Q: What does r2SCAN meta-GGA give for the (111) surface of ZnAl2O4 spinel in Fd-3m (ending in half a plane of Al over Zn)?
A: The ESS − EV (filled surface states) is 0.87 eV, the offset of the empty surface band minimum below the bulk CBM is 3.31 eV and the half the trace of the surface stress tensor (tensile positive) is -3.1 N/m.

Q: What does r2SCAN+U give for the LTO La2NiO4(010) surface (O termination above La)?
A: The half the trace of the surface stress tensor (tensile positive) is 2.2 N/m.

Q: What does r2SCAN meta-GGA give for the U2SbN2(101) surface in I4/mmm (half a plane of Sb termination above N)?
A: The half the trace of the surface stress tensor (tensile positive) is 0.1 N/m.

Task: estimate the r2SCAN+rVV10 result for the ordered Hg0.5Cd0.5Se0.5S0.5(11-20) surface in R3m (HgCdSeS termination above HgCdSeS).
Answer: half the trace of the surface stress tensor (tensile positive) 0.4 N/m

Task: estimate the HSE06 hybrid DFT result for the Li_Zn defect in Zn3InGaO6 in R3m (site 3a: 0 0 0.12).
Answer: transition level ε(0/+1) measured from the VBM 0.40 eV, transition level ε(0/+1) measured down from the CBM 2.39 eV, transition level ε(-1/0) measured from the VBM 0.43 eV and transition level ε(-1/0) measured down from the CBM 2.37 eV

Task: estimate the PBE0 result for Y on Al's site next to Zn on Al's site in wurtzite AlN in P63mc.
Answer: transition level ε(0/+1) measured from the VBM 0.54 eV and transition level ε(-1/0) measured from the VBM 1.44 eV

Q: What does r2SCAN with HSE06 band edges give for F on O's site in Y4Hf3O12 in P-1 (site 2i at 0.48 0.12 0.41, in the growth that favours it most) (remark: further charges may be stable)?
A: The formation energy in the +1 charge state with the Fermi level at the valence band maximum is -4.01 eV.

Q: What does DD-RSH-CAM give for the N_Zn defect in orthorhombic zinc silicon nitride in Pna21?
A: The transition level ε(-2/-1) measured from the VBM is 4.39 eV, the transition level ε(-2/-1) measured down from the CBM is 1.10 eV, the transition level ε(-3/-2) measured from the VBM is 4.71 eV and the transition level ε(-3/-2) measured down from the CBM is 0.78 eV.